First-principles data

potassium calcium uranium oxide K3Ca2UO6 (No. 12) by r²SCAN+U → electron DOS effective mass 10 m₀, effective density of states in the conduction band at room temperature 8.4e+20 cm⁻³, spacing of the two lowest conduction bands in the spin channel of the CBM 0.00 eV, ΔE from CBM to opposite-spin CBM 0.12 eV, density-of-states mass md* for holes 27 m₀, effective DOS Nv (T = 300 K) 3.4e+21 cm⁻³
nickel zinc germanide Ni6Zn5Ge (No. 65) by r2SCAN → real relative permittivity (n² − k²) at 633 nm -5.2, imaginary part of the dielectric function at 633 nm 12
potassium barium chromium chloride KBaCrCl6 (No. 163) by r²SCAN+U+rVV10 → CBM effective mass 13.00 m₀
copper scandium nitride CuSc4N3 (No. 194) by r2SCAN → ΔHf -1.6 eV/atom
K3CeNp3S8 (R-3m) by r²SCAN+rVV10 → magnitude of the spin contribution to the cerium magnetic moment in the presence of SOC 0.73 μB, magnitude of the spin contribution to the neptunium magnetic moment in the presence of SOC 3.34 μB
molybdenum iron germanide MoFe14Ge (No. 65) by r2SCAN → μ_Mo -0.59 μB, μ_Ge -0.08 μB
intermetallic Zr4PdGa (No. 97) by r2SCAN → atomic volume 20 Å^3/atom
intermetallic VRuIrGa (No. 216) by r2SCAN → atomic volume 14 Å^3/atom
Mg2Au2Ga3 (C2/m) by r2SCAN → CIE 1976 lightness 86, colour parameter a* 0.00, CIELAB b* (+ yellow, − blue) 0.00, chroma (C*ab) 1
potassium copper iron selenide KCuFeSe2 (No. 119) by HSE06 → theoretical Eg^dir 2.46 eV
intermetallic Ca2Zn15Al2 (No. 166) by r2SCAN → absorptive part ε2 of the interband dielectric function averaged from 800 to 2500 nm 61
intermetallic RuAgZn (No. 129) by r2SCAN → spectral reflectance R(λ) at 450 nm 62 %, spectral reflectance R(λ) at 550 nm 61 %, spectral reflectance R(λ) at 633 nm 69 %, spectral reflectance R(λ) at 650 nm 70 %